First-principles data

Formula, Symmetry, Case, Theory, Remark, Result
C₃₈H₄₀Cl₆N₆O₂S₂, #2, at 2 GPa, HSE06+D3(BJ), doubtful: the cell isn't fully relaxed, "calculated direct gap E_g,dir 1.123 eV"
1:2 ordered perovskite barium magnesium tantalate, -, at 9 GPa, HSE06+BSE, doubtful: the reference from which the result counts may be unsound, binding energy of the first direct exciton 0.551 eV
InAlWO₆, #163, -1.2% biaxial strain in the (11-20) plane, r2SCAN, -, elastic strain energy 3.544 meV/atom; avg. in-plane stress (+ = tension) -3.959 GPa
BaSr₂SnO, #123, -, BLYP, -, calculated energy gap 0.00 eV
K₃TeO₃F₃, #146, -, PBEsol, -, wavenumber of the lowest-lying optical phonon at the Brillouin zone centre (negative if imaginary) 69.21 cm⁻¹; mean electronic dielectric constant ε_∞ 2.456; zero-frequency electronic refractive index (directional average) 1.567; optical anisotropy Δn (n_e − n_o) -0.018
Ga₅N₂PAs₂, #44, -, r2SCAN, -, N(E) within ~0.2 eV of E_F 0.011 states/eV per atom
Mg₄Pt₃Al, #123, -, r2SCAN-L, doubtful: it includes the strain energy of another functional's geometry, E_form -0.68 eV/atom
SrLaPSe, #160, -, HSE06, -, length of lattice vector a 4.351 Å; c lattice constant 21.50 Å; ρ_calc 4.754 g/cc; ⟨d_NN⟩ 3.031 Å
SrIr₂Si₂, #139, -, r2SCAN, -, N(E) within ~0.2 eV of E_F 0.243 states/eV per atom
Cr₂AsTe₆, #162, on the lattice of Cr2SbTe6, SCAN+rVV10, -, N(E) within ~0.2 eV of E_F 0.504 states/eV per atom; spin polarization P close to the Fermi level 5.71 %; largest local magnetic moment (spin contribution) 3.040 μB
Y₄Cu₂ZnGa, #166, -, r2SCAN, -, N(E) within ~0.2 eV of E_F 0.665 states/eV per atom; Voigt–Reuss–Hill shear modulus 35.67 GPa; aggregate Young's modulus Y (VRH) 91.65 GPa; C11 123.0 GPa; C12 47.87 GPa; C13 43.97 GPa
B₇P₄Sb₃, #160, -, r2SCAN, -, E_form 0.03 eV/atom
BiY₂FeO₆, #146, -, r2SCANh, not the ground state, average volume per atom 13.8 Å³ per atom
Sr₂ZrSnO₆, #123, -, r2SCAN, -, median photon energy hν for optical transitions 9.196 eV
TaSn₂, #181, -, PBEsol, -, E_form 0.01 eV/atom
Y₉Al₃SO₂, #164, +0.75% uniaxial strain along [0001], PET-OMat-S (machine-learned potential), -, elastic strain energy 0.359 meV/atom; applied uniaxial stress (σ > 0 for tension) 0.663 GPa
IrPt₅, #12, at 12 GPa, HSE12, -, average volume per atom 14.4 Å³ per atom
TlPbBr₃, #62, -, WC, doubtful: it includes the strain energy of another functional's geometry, E_form -1.06 eV/atom
C₆H₁₂N₃OP, #160, at 4 GPa, rVV10, -, electron effective mass 0.95 mₑ
Rb₂GeBr₂I₂, #139, -, vdW-DF3-opt2, -, electron effective mass 0.21 mₑ
TiCo2Al2, R3m, -, EAM (force field), doubtful: it relaxed to a cell whose proportions differ from the given one's by over 8%; without LO-TO splitting, maximum zone-center phonon frequency (no LO-TO splitting) 299 cm⁻¹
ScCu₃P₂, #164, on the lattice of YCu3P2, r2SCAN, -, bulk elastic modulus 90 GPa
LaPt₄CuGa₂, #12, "+1.5% biaxial strain in the (001) plane, other dimensions held", BLYP, -, N(E) within ~0.2 eV of E_F 0.420 states/eV per atom
Ti₂Al₃Ru₃, #166, -, r2SCAN, -, average volume per atom 14.7 Å³ per atom
V₅Ru₄Co, #123, -0.75% biaxial strain in the (001) plane, r2SCAN, -, average volume per atom 13.1 Å³ per atom
ZnPbTi₄N₂, #187, -, r2SCAN-L, -, calculated energy gap 0.00 eV
Zn₄SiGe₃O₁₂, #8, +3% biaxial strain in the (010) plane, rigid-ion Morse (force field), -, elastic strain energy 5.690 meV/atom; avg. in-plane stress (+ = tension) 1.884 GPa
Pd₆Cd, #148, -, HSE06, -, E_form -0.15 eV/atom
LiNbO3-type zinc metagermanate, -, at 4.5 GPa, r2SCAN, -, electron effective mass 0.26 mₑ
HfTi4N5, Immm, +1% uniaxial strain along [010], PBEsol, -, calculated energy gap 0.00 eV
Al4AsSb3, I-42m, -, PET-OMat-S (machine-learned potential), -, C44 39.58 GPa; Poisson's ratio from the Hill-averaged bulk and shear moduli 0.254; Vickers hardness predicted by an empirical model 4.626 GPa; longitudinal sound speed in the polycrystalline material 4.819 km/s; v_t (polycrystal) 2.766 km/s; Debye temperature (elastic) 299.8 K
MgLuCu2, Cmcm, -, MACE-MPA-0 (machine-learned potential), -, Debye temperature (elastic) 231.8 K